ZrTa5C6 [P-3m1]; DFT (PBEsol); electronic DOS in a window of about ±0.4 eV centered on the Fermi energy 0.301 states/eV per atom
PbSn₂O₃ [P2₁/m, No. 11]; PBE+D3(BJ); electronic DOS in a window of about ±0.4 eV centered on the Fermi energy 0.034 states/eV per atom
Ta₂NbC₃ [P-3m1, No. 164]; DFT-LDA; electronic DOS in a window of about ±0.4 eV centered on the Fermi energy 0.328 states/eV per atom
PtNi₃Si₄ [R3, No. 146], neutral Si antisite on the Pt site, 32-atom simulation cell; DFT (PBEsol); electronic DOS in a window of about ±0.4 eV centered on the Fermi energy 0.367 states/eV per atom
Ta₂W₄C₃N₃ [Cm, No. 8]; DFT (PBEsol); electronic DOS in a window of about ±0.4 eV centered on the Fermi energy 0.174 states/eV per atom; energy of mixing ΔE_mix (reference states: TaW₂N₃ and TaW₂C₃, both in space group Amm2) -166.4 meV/atom
IrPd₂NiGe₂ [P2₁/m, No. 11], neutral Ni antisite on the Ge site (next to 3 Ir, 1 Ni and 5 Pd), 24-atom simulation cell; r2SCAN meta-GGA; electronic DOS in a window of about ±0.4 eV centered on the Fermi energy 0.497 states/eV per atom; spin polarization P close to the Fermi level -0.30 %; net spin magnetic moment per cell 1.738 μB; highest spin moment of any atom 0.986 μB
Ta₄C₃ [R3m, No. 160], neutral Ta vacancy (site 4 of 4), 28-atom simulation cell; DFT (PBEsol); electronic DOS in a window of about ±0.4 eV centered on the Fermi energy 0.387 states/eV per atom
beta-Sn [I41/amd], Pb substituting for Sn, 3.12% Pb; PW91; electronic DOS in a window of about ±0.4 eV centered on the Fermi energy 0.545 states/eV per atom
ordered Sn₀.₁₂₅Ge₀.₈₇₅ [Amm2, No. 38]; r2SCAN meta-GGA; electronic DOS in a window of about ±0.4 eV centered on the Fermi energy 0.038 states/eV per atom
LiPt6Cd [P4/mmm]; r2SCAN meta-GGA; electronic DOS in a window of about ±0.4 eV centered on the Fermi energy 0.687 states/eV per atom
TaWS₂Se₂ [P-6m2, No. 187]; rev-vdW-DF2 (remark: doubtful); electronic DOS in a window of about ±0.4 eV centered on the Fermi energy 0.388 states/eV per atom
lautite (CuAsS), neutral As vacancy, 24-atom simulation cell; optB88-vdW; electronic DOS in a window of about ±0.4 eV centered on the Fermi energy 0.283 states/eV per atom
MnP-type PdSi [Pnma]; DFT (PBEsol); electronic DOS in a window of about ±0.4 eV centered on the Fermi energy 0.274 states/eV per atom
RuNiGe₄ [R-3m, No. 166], neutral Ru antisite on the Ni site, 24-atom simulation cell; revPBE; electronic DOS in a window of about ±0.4 eV centered on the Fermi energy 0.512 states/eV per atom
MnP-type NiSi [Pnma, No. 62], Fe at the Ni position, 25% Fe doping; DFT (PBE); electronic DOS in a window of about ±0.4 eV centered on the Fermi energy 0.316 states/eV per atom; spin polarization P close to the Fermi level 4.33 %; net spin magnetic moment per cell 0.498 μB; highest spin moment of any atom 0.577 μB
ordered Zr₀.₅Ti₀.₅Si₂ [Amm2, No. 38], Mo at the Ti position, substituted fraction x = 1/5; DFT (PBEsol); electronic DOS in a window of about ±0.4 eV centered on the Fermi energy 0.341 states/eV per atom
TaNbRu₃Co₃ [P4mm, No. 99]; WC; electronic DOS in a window of about ±0.4 eV centered on the Fermi energy 1.148 states/eV per atom
MoTe2 [P21/m], Bi substituting for Te (site 2 of 4), 6.25% Bi; r2SCAN+D3(BJ); electronic DOS in a window of about ±0.4 eV centered on the Fermi energy 0.324 states/eV per atom
tetragonal GeAs, neutral Ge self-interstitial, 32-atom simulation cell; DFT (PBEsol); electronic DOS in a window of about ±0.4 eV centered on the Fermi energy 0.306 states/eV per atom
Ti₄C₃N [R-3m, No. 166]; r2SCAN meta-GGA; electronic DOS in a window of about ±0.4 eV centered on the Fermi energy 0.198 states/eV per atom
WCuAl₄ [Cmme, No. 67]; DFT (PBEsol); electronic DOS in a window of about ±0.4 eV centered on the Fermi energy 0.460 states/eV per atom
ordered Hf₀.₅Zr₀.₂₅Ti₀.₂₅N [I4/mmm, No. 139], Se at the N position (next to 2 Hf, 2 Ti and 2 Zr), substituted fraction x = 1/16; r2SCAN meta-GGA; electronic DOS in a window of about ±0.4 eV centered on the Fermi energy 0.359 states/eV per atom
WNbS2Se2 [P3m1]; GFN1-xTB (tight binding); electronic DOS in a window of about ±0.4 eV centered on the Fermi energy 0.523 states/eV per atom
Au, substitutional Ga impurity, 12.5% Ga doping; PBE+D3(BJ) (remark: doubtful: the k-mesh, or the interpolation on it, may be too coarse); electronic DOS in a window of about ±0.4 eV centered on the Fermi energy 0.320 states/eV per atom